## CpIr(COD)* + O* -> CpIr(cyclo[CH2CH2CHCHCH2CHCHCH])* + OH* on iridium(100), cod: 1,5-cyclooctadiene
r²SCAN+rVV10//rev-vdW-DF2 results
remark: the same calculation in rev-vdW-DF2 missed its lab check
barrier height from the separately adsorbed reactants: 1.64 eV

## reaction Ti(CH3CH(CH3)O)4* + H* → Ti(CH3CH(CH3)O)3* + CH3CH(CH3)OH* on Si/Ti-terminated C54-TiSi2(131) (axes a < b < c)
RPBE//rev-vdW-DF2 results
remark: the saddle is only one stage's, and another may be higher; DFT didn't follow the whole path
barrier height from the separately adsorbed reactants: 1.45 eV

## the reaction Rh(CH3)(CO)2* + H* → Rh(CO)2* + CH4* on Rh(100)
optB88-vdW//rev-vdW-DF2 results
remark: the same calculation in rev-vdW-DF2 missed its lab check; the saddle is only one stage's, and another may be higher; DFT didn't follow the whole path
barrier height from the separately adsorbed reactants: 0.49 eV

## MoI4* + SiCl3* → MoI3* + SiCl3I* on Mo/Si-terminated t-MoSi2(110)
optB88-vdW//rev-vdW-DF2 results
remark: the same calculation in rev-vdW-DF2 missed its lab check
barrier height from the separately adsorbed reactants: 0.76 eV

## the reaction Mo(CH2CHCH2)Cp(CO)2* + O* → Mo(CH2CHCH2)Cp(CO)* + CO2* on Mo(110) precovered with 4.6 O per nm², 1.75 nm² cell
optB88-vdW//rev-vdW-DF2 results
remark: the same calculation in rev-vdW-DF2 missed its lab check on clean surfaces' barriers; the barrier may be too high, as the path starts above the reactants' lowest state
barrier height from the separately adsorbed reactants: 2.64 eV

## reaction Al(C2H5)* + H* → Al* + C2H6* on Al/Cu-terminated η2-CuAl(001) (axes b < c < a)
RPBE//rev-vdW-DF2 results
remark: a lower minimum lies just before the saddle
barrier height from the separately adsorbed reactants: 1.34 eV

## reaction ZrCpCl3* + Al* → ZrCpCl2* + AlCl* on Al-terminated D023-ZrAl3(110)
optB88-vdW//rev-vdW-DF2 results
remark: the same calculation in rev-vdW-DF2 missed its lab check
barrier height from the separately adsorbed reactants: 0.58 eV

## conversion of adsorbed RuCl4 and adsorbed AlCl3 into adsorbed AlCl4 and adsorbed RuCl3 on Al/Ru-terminated RuAl(110)
RPBE//rev-vdW-DF2 results
remark: close to its periodic image, so may depend on the cell's size; only an estimate, as no saddle converged; further bonds break past the saddle
barrier height from the separately adsorbed reactants: 1.09 eV

## reaction Ni(CH2CHCH2)(Cp)* + H* → Ni(Cp)* + CH3CHCH2* on Ni/Si-terminated NiSi(111) precovered with 2.6 H per nm², 1.16 nm² cell
optB88-vdW//rev-vdW-DF2 results
remark: the same calculation in rev-vdW-DF2 missed its lab check on clean surfaces' barriers; the layer rearranges into a higher form than its reference, and a lower one may exist; the path may rise further; only an estimate, as no saddle converged
barrier height from the separately adsorbed reactants: 0.58 eV

## reaction of adsorbed Ni(CH2CHCH2)2 with adsorbed H to form adsorbed Ni(CH2CHCH2) and adsorbed CH3CHCH2 on the Al-terminated (10-11) facet of Ni2Al3
r²SCAN+rVV10//rev-vdW-DF2 results
remark: the same calculation in rev-vdW-DF2 missed its lab check; a lower path, on which other bonds change too, may exist; an earlier saddle may be higher
barrier height from the separately adsorbed reactants: 1.35 eV

## reaction Cu(acac)* + H* → Cu* + Hacac* on Al/Cu-terminated θ-CuAl2(101), Hacac: acetylacetone (enol), acac: acetylacetonate
RPBE//rev-vdW-DF2 results
remark: the surface itself rearranges; a lower path, on which other bonds change too, may exist; an earlier saddle may be higher
barrier height from the separately adsorbed reactants: 1.42 eV

## reaction Sc(Me-amd)3* + H* → Sc(Me-amd)2* + HMe-amd* on Sc/Si-terminated ScSi(010) (axes c < a < b), HMe-amd: N,N'-dimethylacetamidine, Me-amd: N,N'-dimethylacetamidinate
r²SCAN+rVV10//rev-vdW-DF2 results
remark: the same calculation in rev-vdW-DF2 missed its lab check; the saddle is only one stage's, and another may be higher; DFT didn't follow the whole path
barrier height from the separately adsorbed reactants: 1.64 eV

## reaction Co(iPr-amd)2* + O* → Co(iPr-amd)* + CH3CH(CH3)NC(CH3)(O)NCH(CH3)CH3* on Co(0001), iPr-amd: N,N'-diisopropylacetamidinate
r²SCAN+rVV10//rev-vdW-DF2 results
remark: the same calculation in rev-vdW-DF2 missed its lab check; its magnetic state may differ from rev-vdW-DF2's; close to its periodic image, so may depend on the cell's size; the barrier may be too low, as DFT didn't follow the whole path; the barrier may be far too high, as the path may not begin at the reactant's lowest pose; only an estimate, as no saddle converged
barrier height from the separately adsorbed reactants: 2.51 eV

## the reaction Ru(CO)5* + O* → Ru(CO)4* + CO2* on Ru(0001) precovered with 5.0 O per nm², 1.59 nm² cell
RPBE//rev-vdW-DF2 results
remark: a ligand is bound by another atom than usual; an adsorbed state may be short-lived; the barrier may be far too high, as the path may not begin at the reactant's lowest pose
barrier height from the separately adsorbed reactants: 1.93 eV

## surface reaction BH3(ads) + F(ads) → BH2(ads) + HF(ads) on Pt(111)
rev-vdW-DF2 results
remark: this method missed its lab check; only an estimate, as no saddle converged; the top lies below the separated reactants or products
barrier height from the separately adsorbed reactants: -0.13 eV

## reaction Hf(Cp)* + H* → Hf* + CpH* on Hf/N-terminated HfN(100)
RPBE//rev-vdW-DF2 results
remark: a lower minimum lies just before the saddle; only an estimate, as no saddle converged
barrier height from the separately adsorbed reactants: 2.95 eV